Simulation summary

[r²SCAN] TcIr3PtBe3 (space group Amm2): maximum local magnetic moment = 1.10 μB, J_s = 0.00 T, Fermi-level spin polarization magnitude = 0.0 %, energy by which FM order is favored over the best competing order = -103 meV per magnetic atom
[r²SCAN+rVV10] tetragonal TlInSe2 (space group I4/mcm): average effective mass of the heavier carrier = 0.48 m₀
[PBEsol] LiNiSb (space group P6_3/mmc): density = 6.14 g/cm3, DOS at E_F = 0.48 per eV per atom
[r²SCAN] Cs3InGe3Cl12 (space group R3m): high-frequency relative permittivity = 3.63
[r²SCAN+rVV10] RbInSi2S6 (space group P1): V/N = 24 Å3/atom
[PBE] BiNbO4 (space group P2/c): net magnetic moment μ = 0.0 μB per atom
[r²SCAN+rVV10 with independent particles and HSE06's gap, at 675 nm] NaBaCuO3 (space group Cmcm), gap: HSE06, wavelength: 675, thickness: 500: birefringence value (Δn) at λ = 675 nm = 3.096
[r²SCAN+rVV10] BiTeO3F (space group P2_1): density = 7.34 g/cm3, E_hull (compound itself excluded from the hull) = 33 meV atom⁻¹, crystal binding energy relative to isolated atoms = 3.96 eV per atom